Simulation summary

1. Ba₃SrCa₂Mo₂O₁₂ in P4̄m2, tetragonal: r²SCAN formation energy -2.94 eV atom⁻¹
2. Li₃Ni₅O₁₀ in P1, triclinic: r²SCAN+U volumetric mass density 4.76 g cm⁻³, decomposition energy ΔEd (compound minus competing phases) 39 meV/atom
3. V₃AsN in Cmcm, orthorhombic: PBEsol total magnetic moment per atom 0.00 μB/atom
4. InAsTe₃ in R3m, rhombohedral: HSE06 calculated lowest direct bandgap 0.92 eV
5. Ti₂Pd₂Cu in Cmcm, orthorhombic, without spin polarization: r²SCAN atomic volume 14.9 Å3/atom
6. Ti8C3N4 in C2/m: a learned potential, quasi-harmonic to first order, on a structure that the potential relaxed and DFT didn't mean linear thermal expansivity at 300 K calculated with a machine-learned force field (MLFF) 5.8 ×10⁻⁶ K⁻¹, average linear CTE (300–1000 K, MLIP) 7.3 ×10⁻⁶ K⁻¹, MLIP-predicted mode-averaged Gruneisen parameter at T = 300 K 1.54, thermal pressure coefficient at 300 K from a machine-learning potential 4.37 MPa/K
7. FePd₅ in Cmmm, orthorhombic: r²SCAN volumetric mass density 11.16 g cm⁻³, decomposition energy ΔEd (compound minus competing phases) -4 meV/atom, cohesive energy 4.33 eV atom⁻¹, density of states at the Fermi energy 0.69 per eV per atom
8. Ni3Sn-type La₃Al: r²SCAN volumetric mass density 5.95 g cm⁻³, decomposition energy ΔEd (compound minus competing phases) -26 meV/atom, cohesive energy 4.11 eV atom⁻¹, density of states at the Fermi energy 1.15 per eV per atom; vs lab value: density 5.971 g/cm³ (hexagonal, X-ray density)